We ran HSE on ScO2 (scandium dioxide) (space group C2/m, #12) and found that its volume is 10.5 Å³/atom.